DFT results

[r²SCAN] ordered ZrS₁.₅Se₀.₅, two-dimensional structure, in the Mo₂S₃Se lattice (remark: doubtful): work function = 5.57 eV
[PBEsol] ReMoSe₄, two-dimensional structure: work function = 4.33 eV
[PBEsol] Hf₂VSnS₈, two-dimensional structure: work function = 5.92 eV
[PBE] SnGaSbTe₄, two-dimensional structure (remark: doubtful): work function = 4.64 eV
[vdW-DF-cx] VPt₂S₆, two-dimensional structure: work function = 5.77 eV
[LDA] SnCdSSe, sheet, on the lattice of SnGeSSe: work function = 4.12 eV
[PBE] MoTaSe₄, two-dimensional structure: work function = 4.86 eV
[HSEsol] HfTiSe₂Te₂, two-dimensional structure (remark: doubtful: this k-mesh is coarse for a metal): work function = 4.89 eV
[revPBE] CrNbSe₄, two-dimensional structure, +2.4% in-plane biaxial strain (remark: doubtful): work function = 5.61 eV
[PBE] SnSeTe, two-dimensional structure (remark: doubtful): work function = 5.41 eV
[LDA] MoVTe4, sheet: work function = 5.15 eV
[PBE] MoTiS₄, two-dimensional structure: work function = 6.11 eV
[LDA] MoReS₄, two-dimensional structure: work function = 4.76 eV
[r²SCAN] cobalt(IV) oxide, two-dimensional structure, uniaxially strained in-plane by +0.8%, normal to a shortest lattice vector (remark: doubtful: the run may have ended in a false, metastable or unconverged electronic or spin state): work function = 8.08 eV
[revPBE] TiSSe, two-dimensional structure: work function = 5.39 eV
[PBEsol] CuSnO₂, two-dimensional structure, +0.8% in-plane biaxial strain: work function = 5.10 eV
[PBE] TiSnS₄, two-dimensional structure, -2.4% in-plane biaxial strain: work function = 6.17 eV
[PBEsol] niobium(IV) selenide, two-dimensional structure, -1.2% in-plane biaxial strain: work function = 5.52 eV
[revPBE] VOBr, sheet: work function = 5.04 eV
[r²SCAN] WNbTe4, sheet, +2% biaxial strain in its plane: work function = 5.04 eV
[PBEsol] tantalum disulphide, two-dimensional structure: work function = 5.07 eV
[r²SCAN] YCI, two-dimensional structure, uniaxially strained in-plane by +4.5%, normal to a shortest lattice vector: work function = 4.51 eV
[PBE] Cd₂SnGeS₄, two-dimensional structure, in the Pb₂SnGeS₄ lattice (remark: doubtful): work function = 4.36 eV
[PBE] Pt₃Te₂, two-dimensional structure, -2% in-plane biaxial strain: work function = 3.72 eV
[r²SCAN+rVV10] HfTaS₂Te₂, two-dimensional structure, +0.5% in-plane biaxial strain: work function = 4.69 eV
[LDA] TiSnSSe₃, two-dimensional structure, -2% uniaxial strain along the shortest lattice vector (remark: doubtful): work function = 5.69 eV
[PBEsol] HfSnSeS₃, two-dimensional structure, -1% uniaxial strain along the shortest lattice vector: work function = 6.11 eV
[rev-vdW-DF2] ZnSiS₃, two-dimensional structure (remark: doubtful): work function = 5.44 eV
[PBEsol] carbon, two-dimensional structure, +1% in-plane biaxial strain: work function = 4.39 eV
[PBEsol] TiVSe2Te2, sheet (remark: doubtful): work function = 4.71 eV
[PBEsol] NbW₂S₅Se, two-dimensional structure, -3% uniaxial strain along the shortest lattice vector (remark: doubtful): work function = 5.74 eV
[PBE] HfZrSn₂Te₈, two-dimensional structure: work function = 5.01 eV